First-principles data

At the r2SCAN molecular dynamics level, one impact of a neutral 25 eV Xe atom on initially bare Si(100), with buckled dimers (p(2×2)), after adding 10.2 Cl per nm² (incident along the normal, aimed at a point 0.1 Å from the highest Si atom, on a line that passes 1.85 Å from Cl 1.0 Å above the top and 0.10 Å from Si at the top, slab at 0 K, depths below the host's highest atom, negative above it) (remark: one trajectory, not a mean) shows a slab KE at t = 69.9 fs of 12.12 eV, a slab KE at t = 111.8 fs of 12.63 eV, a slab KE at t = 195.8 fs of 7.43 eV, a slab KE at t = 279.8 fs of 8.11 eV, a slab KE at t = 405.8 fs of 8.47 eV and a slab KE at t = 489.8 fs of 6.09 eV. According to r2SCAN molecular dynamics, one impact of a neutral 25 eV He atom on bare (100) face of W (normal incidence, impact parameters 1.18 and 1.79 Å to two top-layer W atoms, slab at 0 K, depth measured from the topmost host atom, positive inward) (remark: one trajectory, not a mean) has a slab KE at t = 12.5 fs of 0.25 eV, a slab KE at t = 15.3 fs of 0.69 eV, a slab KE at t = 30.4 fs of 1.61 eV, a slab KE at t = 46.3 fs of 4.34 eV, a slab KE at t = 87.4 fs of 5.02 eV and a slab KE at t = 140.3 fs of 6.96 eV. At the r2SCAN molecular dynamics level, one impact of a neutral 5 eV O atom on bare (111) face of Cu (normal incidence, impact parameters 0.71 and 1.90 Å to two top-layer Cu atoms, slab at 0 K, depth measured from the topmost host atom, positive inward) (remark: the total energy wasn't well conserved; one trajectory, not a mean) shows a slab KE at t = 40.4 fs of 2.32 eV, a slab KE at t = 47.9 fs of 1.64 eV, a slab KE at t = 89.8 fs of 1.16 eV, a slab KE at t = 133.6 fs of 1.71 eV, a slab KE at t = 184.5 fs of 2.23 eV and a slab KE at t = 271 fs of 2.47 eV. According to r2SCAN molecular dynamics, one impact of a neutral 50 eV Xe atom on bare monoclinic HfO2(-111) (incident along the normal, on a line that passes 0.80 Å from O 1.2 Å below the top and 1.59 Å from Hf 1.2 Å below the top, slab at 0 K, depths below the host's highest atom, negative above it) (remark: one trajectory, not a mean) has a slab KE at t = 536.6 fs of 10.23 eV. At the r2SCAN molecular dynamics level, one impact of a neutral 25 eV F atom on free sheet of graphene (incident along the normal, on a line that passes 1.10 Å from C at the top and 1.11 Å from C at the top, slab at 0 K, depths below the host's highest atom, negative above it) (remark: one trajectory, not a mean) shows a slab KE at t = 35.2 fs of 7.26 eV, a slab KE at t = 46.2 fs of 7.68 eV, a slab KE at t = 68.6 fs of 8.45 eV, a slab KE at t = 77.2 fs of 8.24 eV, a slab KE at t = 85.9 fs of 9.07 eV and a slab KE at t = 104.3 fs of 9.21 eV. According to r2SCAN molecular dynamics, one impact of a neutral 25 eV Ar atom on reconstructed clean β-Si₃N₄(0001) (incidence ⊥ surface, N 1.78 Å off the incident axis at depth 0.8 Å, Si 0.46 Å off it at depth 1.9 Å, slab T = 0 K, depth from the top host atom (+ below, − above)) (remark: one trajectory, not a mean) has a slab KE at t = 1.2 fs of 0.00 eV, a slab KE at t = 7.1 fs of 0.00 eV, a slab KE at t = 13.1 fs of 0.03 eV, a slab KE at t = 19.2 fs of 0.36 eV, a slab KE at t = 26.4 fs of 2.53 eV and a slab KE at t = 28.3 fs of 4.22 eV. At the r2SCAN molecular dynamics level, one impact of a neutral 15 eV Ar atom on Cl/Si₀.₅Ge₀.₅(100)-(2×1) at a coverage of 1 Cl per dimer atom (polar angle 0°, aim offset 0.1 Å from the middle of the largest open gap between the top atoms, incoming line 1.85 Å from Ge (1.2 Å below top) and 0.23 Å from Ge (2.5 Å below top), 0 K substrate, depths below the host's highest atom, negative above it) (remark: one trajectory, not a mean) shows a slab KE at t = 48.1 fs of 0.33 eV, a slab KE at t = 56.2 fs of 0.38 eV, a slab KE at t = 71.6 fs of 2.19 eV, a slab KE at t = 101.1 fs of 5.69 eV, a slab KE at t = 155.1 fs of 2.34 eV and a slab KE at t = 191.1 fs of 1.58 eV. According to r2SCAN molecular dynamics, one impact of a neutral 50 eV Ar atom on reconstructed F-terminated a-Al₂O₃ surface (normal incidence, aim point 0.1 Å from the highest-lying Al, line–atom distances 0.84 Å (F, 1.3 Å above top) and 0.10 Å (Al, at top), 0 K slab, depth = distance below the highest host atom, negative when above) (remark: one trajectory, not a mean; a learned potential made the glass) has a slab KE at t = 36.5 fs of 34.22 eV, a slab KE at t = 51.8 fs of 26.75 eV, a slab KE at t = 70.7 fs of 21.69 eV, a slab KE at t = 116 fs of 20.16 eV, a slab KE at t = 138 fs of 17.19 eV and a slab KE at t = 178.2 fs of 16.10 eV. According to r2SCAN molecular dynamics, one impact of a neutral 25 eV Ar atom on two-dimensional WSe₂ monolayer (arriving at 90° to the surface plane, directed at a point 0.1 Å from the center of the broadest gap among the uppermost atoms, line of approach 1.81 and 1.94 Å from two top selenium atoms, target at 0 K, depths beneath the host's outermost atom, negative toward the vacuum) (remark: one trajectory, not a mean) has a slab KE at t = 38.2 fs of 4.91 eV, a slab KE at t = 81.4 fs of 8.84 eV, a slab KE at t = 114.5 fs of 3.79 eV, a slab KE at t = 135.7 fs of 3.37 eV, a slab KE at t = 165.3 fs of 8.29 eV and a slab KE at t = 178.7 fs of 10.00 eV. According to r2SCAN molecular dynamics, one impact of a neutral 25 eV Ar atom on initially bare TiN(100), after 2.8 exchanges per nm² of N for 3 Cl (incident along the normal, aimed at a point 0.1 Å from the highest Ti atom, on a line that passes 0.10 Å from Ti at the top and 0.09 Å from N 1.9 Å below the top, slab at 0 K, depths below the host's highest atom, negative above it) (remark: one trajectory, not a mean) has a slab KE at t = 174 fs of 10.20 eV and a slab KE at t = 258.2 fs of 7.63 eV.